Calculated properties

At the r2SCAN level, Hf₃Cu₄Ge₄ (Immm, #71) shows a unscreened plasma energy of free electrons of 3.66 eV, a least unscreened plasma energy over polarisations of 3.26 eV, a lowest plasmon of 17.47 eV, a sunlight absorbed by an opaque piece of 48 %, a daylight through a 10 nm film of 22 % and a width of hyperbolic range of 0.00 eV. According to r2SCAN, Sc₂CuSi₃ (Fmmm, #69) has a unscreened plasma energy of free electrons of 3.18 eV, a least unscreened plasma energy over polarisations of 2.91 eV, a lowest plasmon of 16.37 eV, a sunlight absorbed by an opaque piece of 47 %, a daylight through a 10 nm film of 21 % and a width of hyperbolic range of 0.00 eV. According to r2SCAN, VRhPtZn (P4mm, #99) has a unscreened plasma energy of free electrons of 4.16 eV, a least unscreened plasma energy over polarisations of 3.36 eV, a lowest plasmon of 12.48 eV, a plasmonic quality −ε1/ε2 at 633 nm of 0.11, a sunlight absorbed by an opaque piece of 37 % and a daylight through a 10 nm film of 16 %. According to r2SCAN, Mg₂HfFeRh₄ (P4/mmm, #123) has a unscreened plasma energy of free electrons of 3.61 eV, a least unscreened plasma energy over polarisations of 3.25 eV, a lowest plasmon of 15.98 eV, a sunlight absorbed by an opaque piece of 43 %, a daylight through a 10 nm film of 21 % and a width of hyperbolic range of 0.00 eV. At the r2SCAN level, Ca₂Ni₄SnAs₃ (P-4m2, #115) shows a unscreened plasma energy of free electrons of 4.29 eV, a least unscreened plasma energy over polarisations of 3.82 eV, a lowest plasmon of 15.72 eV, a plasmonic quality −ε1/ε2 at 633 nm of 0.32, a sunlight absorbed by an opaque piece of 44 % and a daylight through a 10 nm film of 46 %. According to r2SCAN, MgCu₄ (I4/m, #87) has a unscreened plasma energy of free electrons of 8.36 eV, a lowest plasmon of 10.19 eV, a plasmonic quality −ε1/ε2 at 633 nm of 3.5, a sunlight absorbed by an opaque piece of 19 %, a daylight through a 10 nm film of 50 % and a width of hyperbolic range of 0.00 eV. At the r2SCAN level, RhCu₅Zn₆ (Cmmm, #65) shows a unscreened plasma energy of free electrons of 6.34 eV, a least unscreened plasma energy over polarisations of 5.75 eV, a lowest plasmon of 13.23 eV, a plasmonic quality −ε1/ε2 at 633 nm of 1.4, a sunlight absorbed by an opaque piece of 25 % and a daylight through a 10 nm film of 39 %. At the r2SCAN level, TiAu₄Al (Cmmm, #65) shows a unscreened plasma energy of free electrons of 3.53 eV, a least unscreened plasma energy over polarisations of 3.06 eV, a lowest plasmon of 11.23 eV, a sunlight absorbed by an opaque piece of 47 %, a daylight through a 10 nm film of 22 % and a width of hyperbolic range of 0.00 eV.